GaAl7N8 (space group Cm) was studied in r²SCAN, where its bulk elastic modulus equals 209 GPa.
Within r²SCAN, Li5CoN3 (space group C2/m) is found to have a formation enthalpy of -0.42 eV/atom.